Simulation summary

rock-salt PbSe (space group Fm-3m), (100) surface
functional: r²SCAN+rVV10
depth of the conduction band minimum below the vacuum level in semilocal DFT: 3.85 eV
ionization potential (semilocal DFT): 4.43 eV
lab value: PbSe (Fm-3m): electron affinity = 4.2 eV